Simulation summary

Q: What does PBE0-D3(BJ)/SMD//B3LYP-D4 give for the wet-chemical step in which aqueous HF2⁻ breaks the Si-Br bond on post-halogen-etch silicon (modeled as the cluster Si(SiH3)3-Br) (3 additional explicit water molecules, 1 M etchant, associative mechanism) (remark: this method missed its lab check; no saddle was found, so a constrained structure stands in for it)?
A: The Gibbs energy of the first transition state relative to the separated reactants (Si-F forms, 25 °C) is 33.6 kJ/mol and the Gibbs energy of the second transition state relative to the separated reactants (Si-Br breaks, 25 °C) is 42.7 kJ/mol.

Task: estimate the DFT (r2SCAN) result for a Ga atom (neighbours O at 1.83, 1.84 and 1.85 Å; H at 1.61 Å; nearest metal Ga at 2.91 Å; 1.61 Å from the defect) at an O vacancy holding one H (charge +1; as H on metal; the missing O was bonded to 3 Ga; nearest metals Ga at 1.7 Å, Ga at 1.9 Å, Ga at 2.1 Å, Ga at 3.3 Å and Ga at 3.4 Å) in amorphous-phase Ga2O3 (remark: not checked against measurements; a learned potential made the glass; without the cell's charged background, about 0.2 eV higher per unit of positive charge; with the core hole its sign may differ).
Answer: initial-state Ga 1s binding-energy shift (relative to its element's mean in the defect-free film) 0.30 eV and initial-state Ga 1s binding-energy shift (relative to the same atom without the defect) 0.04 eV

Q: What does DFT (r2SCAN) give for the N_O defect in melt-quenched amorphous InGaZnO4 (quench rate: 270 K/ps) (O site, original bond lengths Ga–O 1.90 Å, Zn–O 1.98 and 2.05 Å, In–O 2.19 Å, EF at the CBM, referenced to ½N2 and ½O2) (remark: a learned potential made the glass; not checked against measurements, and a related check on crystals missed; one site in one model)?
A: The formation energy (charge +1) is 5.42 eV and the formation energy (charge -1) is 4.17 eV.

Task: estimate the hybrid DFT (HSE06) result for Mg on Si's site next to O on N's site in β-Si3N4 (space group P63/m) (charge +1, spin 1, on the N site with 3 Si at a mean 1.74 Å, about C1 symmetry, nucleus: Si with 4 N at 1.72 to 1.74 Å, 4.11 Å from the atom with the most spin, mean of 2 alike) (remark: the isotropic part lacks core polarization).
Answer: principal ²⁹Si hyperfine value (smallest in size) 13.5 MHz, principal ²⁹Si hyperfine value (middle in size) 13.6 MHz and principal ²⁹Si hyperfine value (largest in size) 13.9 MHz

Task: estimate the r²SCAN+rVV10//rev-vdW-DF2 result for bond cleavage in Mo(NH)Br4* yielding Mo(NH)Br3* and Br* on the Mo/N-terminated (001) facet of β-phase Mo2N (remark: this method puts whole depositions too far uphill; the program warned about an electronic state).
Answer: reaction energy (each species adsorbed separately) -0.94 eV

Q: What does DFT (PBEsol) give for P21/c ZrO2 with 6.25% of the cations replaced by Ga, charge-balanced by O vacancies at 1.56% site concentration (fully relaxed, single Zr30Ga2O63 SQS) (remark: not checked against measurements)?
A: The mean optical permittivity is 5.22.

Q: What does harmonic transition-state theory on RPBE//rev-vdW-DF2 give for cyclo[CH2CH2CH2CHCHCH]* → chd* + H* on Mo(111) (chd: 1,3-cyclohexadiene)?
A: The log10 of the forward rate constant in s⁻¹ (200 °C) is 10.6, the log10 of the forward rate constant in s⁻¹ (300 °C) is 11.1, the log10 of the forward rate constant in s⁻¹ (400 °C) is 11.4 and the log10 of the backward rate constant in s⁻¹ (300 °C, per site at unit coverages) is 7.9.

Task: estimate the harmonic transition-state theory on rev-vdW-DF2 result for the reaction SiH2Cl* → SiH2* + Cl* on Si-terminated Mo3Si(110) (remark: this method missed its lab check on barriers).
Answer: log10 of the forward rate constant in s⁻¹ (200 °C) 11.1, log10 of the forward rate constant in s⁻¹ (300 °C) 11.4, log10 of the forward rate constant in s⁻¹ (400 °C) 11.5 and log10 of the backward rate constant in s⁻¹ (300 °C, per site at unit coverages) 10.6

Task: estimate the r²SCAN with semicore states result for a Zn atom (bonded to 4 O at 1.86 to 2.15 Å) in amorphous In-Ga-Zn oxide (In:Ga:Zn = 1:3:2) (defect-free, quenched sample 1) (remark: such values missed their lab check; a learned potential made the glass; the sign means little, as η is near 1).
Answer: quadrupole coupling C_Q of ⁶⁷Zn 25.3 MHz

Task: estimate the DD-PBE0 on HSE06 geometries result for the aluminum–hydrogen complex (Al_Hf–H_i) in monoclinic HfO2 (charge -1, spin 1/2, about C1 symmetry, nucleus: Hf with 7 O at 2.05 to 2.36 Å and 1 H at 2.56 Å, with the most spin) (remark: hardly checked against measurements for such a metal; this charge is never the stable one; the orbital term is left out, and may be large; the isotropic part lacks core polarization).
Answer: isotropic ¹⁷⁷Hf hyperfine coupling a -15.0 MHz and axial ¹⁷⁷Hf hyperfine coupling b (A∥ = a + 2b) 6.88 MHz

Task: estimate the CCSD(T)//ωB97X-D3(BJ) result for the gas-phase dissociation Se(iPr)Cl → Se(iPr) + Cl (remark: not checked against measurements).
Answer: bond dissociation energy at 0 K 2.67 eV

Q: What does B2GP-PLYP-D3(BJ)//ωB97X-D3(BJ) give for gaseous W(CO)4 (name: tetracarbonyltungsten) (remark: not checked against measurements)?
A: The vertical ionization energy is 8.40 eV, the adiabatic ionization energy is 8.31 eV, the vertical electron affinity is 1.79 eV, the adiabatic electron affinity is 1.98 eV and the anion vertical detachment energy is 2.04 eV.

Q: What does detailed balance with unit sticking on r²SCAN+rVV10//rev-vdW-DF2 give for CO2 adsorbed on Ir(211) (remark: the same calculation in rev-vdW-DF2 missed its lab check on binding energies)?
A: The log10 of the desorption rate constant in s⁻¹ (200 °C) is 7.4, the log10 of the desorption rate constant in s⁻¹ (300 °C) is 8.8 and the log10 of the desorption rate constant in s⁻¹ (400 °C) is 9.7.

Task: estimate the r²SCAN+SOC + Boltzmann transport with a constant mean free path result for orthorhombic SrPdIn (space group Pnma) (r2SCAN-optimized geometry with lattice parameters b < a < c) (remark: not checked against measurements).
Answer: transverse orbital magnetoresistance Δρ/ρ (averaged over three axes, with field times mean free path at 100 T nm) 4.1 %, transverse orbital magnetoresistance Δρ/ρ (averaged over three axes, with field times mean free path at 1000 T nm) 96 %, longitudinal orbital magnetoresistance Δρ/ρ (averaged over three axes, with field times mean free path at 100 T nm) 1.4 % and longitudinal orbital magnetoresistance Δρ/ρ (averaged over three axes, with field times mean free path at 1000 T nm) 23 %

Task: estimate the transition-state theory on rev-vdW-DF2//r²SCAN+rVV10 result for the reaction [CH3S]* + Ru(tmm)(CO)3 → [CH3S]Ru(tmm)(CO)2* + CO (Ru(tmm)(CO)3 = tricarbonyl(trimethylenemethane)ruthenium) at a full inhibitor layer of methanethiol (bound by MeSH → CH3S* + ½ H2; 6.2 per nm²), less one molecule per cell, on clean TiN (100) facet (1.78 nm² supercell, gas pressure 10 Pa) (remark: not checked against measurements; an unconfirmed saddle; with estimated vibrations).
Answer: Arrhenius activation energy of the reaction from the adsorbed state (250 °C) 1.73 eV, log10 of the rate constant of the reaction from the adsorbed state in s⁻¹ (250 °C) -5.4, log10 of the reverse rate constant in s⁻¹ (250 °C) 11.5 and log10 of the reaction probability per collision (250 °C) -22.5

Task: estimate the DFT (r2SCAN) result for diffusion of the interstitial C along the Σ5 (310)[001] symmetric tilt grain boundary in CsCl-type NiAl (remark: not checked against measurements).
Answer: migration barrier (along [001]) 0.54 eV, migration barrier (along [1-30]) 1.89 eV, migration barrier in the easiest direction minus the bulk's 0.11 eV and migration barrier in the easiest direction minus the bulk's, plus the segregation energy -1.89 eV